DFT results

* F adsorbed on Al/Ni-terminated NiAl(110), weakest-bound F at 5.7 atoms/nm² (4/cell), most stable site, others still adsorbed: rev-vdW-DF2 z(F) − z(top atoms of clean surface) 1.91 Å, shortest F–Al distance 1.70 Å, distance from F to its nearest F neighbor in the adlayer 4.16 Å, QTAIM charge of F -0.85 e
* atomic fluorine occupying a subsurface interstice of cobalt/silicon-terminated CoSi2(110), 8 F* per cell, areal density 9.9 nm⁻², weakest-binding one moved to its minimum-energy site in the first 2.15 Å under the surface, other F* staying adsorbed: rev-vdW-DF2 (remark: the layer reconstructs the surface, and other reconstructions may be lower) z(F) − z(top atoms of clean surface) -2.29 Å, shortest F–Si distance 1.79 Å, shortest F–Co distance 1.98 Å, distance from F to its nearest F neighbor in the adlayer 4.37 Å, QTAIM charge of F -0.94 e
* F adsorbed on Al/Ru-terminated RuAl(110), weakest-bound F at 5.3 atoms/nm² (4/cell), most stable site, others still adsorbed: rev-vdW-DF2 z(F) − z(top atoms of clean surface) 1.42 Å, shortest F–Al distance 1.92 Å, distance from F to its nearest F neighbor in the adlayer 2.78 Å, QTAIM charge of F -0.89 e
* interstitial F in the Mo(111) subsurface, energetically most favourable site up to 2.15 Å into the slab, at 1.9 F atoms per square nanometre: rev-vdW-DF2 z(F) − z(top atoms of clean surface) -2.37 Å, shortest F–Mo distance 2.13 Å, QTAIM charge of F -0.81 e
* atomic fluorine on the stepped (211) surface of iridium, weakest-bound F at 5.5 atoms/nm² (4/cell), most stable site, others still adsorbed: rev-vdW-DF2 z(F) − z(top atoms of clean surface) 1.91 Å, shortest F–Ir distance 1.90 Å, distance from F to its nearest F neighbor in the adlayer 2.73 Å, QTAIM charge of F -0.46 e